Simulation summary

amorphous Si3N4 with 4.3 NH2 and 4.3 NH per nm², MoCl5 adsorbed on a full inhibitor layer of phenol (bound by phenol → C6H5O* + H*; 1.7 per nm²), 1.16 nm² cell by r2SCAN+rVV10 (remark: one patch of a glass that a learned potential made; the slab has a lower form) → closest Cl···H contact, Cl of the molecule to H of the surface 2.43 Å, closest Mo···N contact, Mo of the molecule to N of the surface 2.33 Å, precursor Mo height relative to the top of the undisturbed layer (highest heavy atom) -2.0 Å, net QTAIM (Bader) charge of the adsorbed species -0.31 e
amorphous Ta₂O₅ surface with an OH density of 4.7 nm⁻², MoCl5 adsorbed on a full inhibitor layer of trimethoxy(propyl)silane (bound by Si(nPr)(OMe)3 + H* → SiC5H13O2* + CH4O; 1.6 per nm²), less one molecule per cell,, in-plane cell area 1.27 nm² by r2SCAN+rVV10 (remark: one patch of a glass that a learned potential made; the slab has a lower form) → closest Cl···H contact, Cl of the molecule to H of the surface 2.07 Å, closest Mo···O contact, Mo of the molecule to O of the surface 2.12 Å, precursor Mo height relative to the top of the undisturbed layer (highest heavy atom) 1.4 Å, net QTAIM (Bader) charge of the adsorbed species -0.11 e
amorphous HfO2 with 6.7 OH per nm², MoCl5 adsorbed on a full inhibitor layer of butanethiol (bound by BuSH + OH* → C4H9S* + H2O; 3.3 per nm²), less one molecule per cell,, 1.19 nm² cell by r2SCAN+rVV10 (remark: one patch of a glass that a learned potential made) → closest Cl···H contact, Cl of the molecule to H of the surface 2.25 Å, closest Mo···O contact, Mo of the molecule to O of the surface 2.08 Å, precursor Mo height relative to the top of the undisturbed layer (highest heavy atom) -0.1 Å, net QTAIM (Bader) charge of the adsorbed species -0.19 e
amorphous Al2O3 with 7.2 OH per nm², MoCl5 adsorbed on a full inhibitor layer of (dimethylamino)dimethyl(3,3,3-trifluoropropyl)silane (bound by SiMe2(C2H4CF3)(NMe2) + H* → SiC5H10F3* + C2H7N; 1.8 per nm²), less one molecule per cell,, 1.11 nm² cell by r2SCAN+rVV10 (remark: one patch of a glass that a learned potential made; the slab has a lower form) → closest Cl···H contact, Cl of the molecule to H of the surface 2.30 Å, closest Mo···O contact, Mo of the molecule to O of the surface 2.06 Å, precursor Mo height relative to the top of the undisturbed layer (highest heavy atom) -1.5 Å, net QTAIM (Bader) charge of the adsorbed species -0.21 e
α-cristobalite SiO2(101) with 4.9 single silanols per nm², MoCl5 adsorbed on a full inhibitor layer of (dimethylamino)trimethylsilane (bound by SiMe3(NMe2) + H* → SiC3H9* + C2H7N; 2.5 per nm²), less one molecule per cell,, 1.63 nm² cell by r2SCAN+rVV10 → closest Cl···H contact, Cl of the molecule to H of the surface 2.26 Å, precursor Mo height relative to the top of the undisturbed layer (highest heavy atom) 0.3 Å, net QTAIM (Bader) charge of the adsorbed species 0.01 e